{"formula": "IrBi₂AgO₈", "sg": "Cmmm", "xc": "r2SCAN meta-GGA", "bulk modulus [GPa]": 132}
{"formula": "Ba₄Sb₃", "sg": "I4̄3d", "xc": "r²SCAN+rVV10", "bulk modulus [GPa]": 31}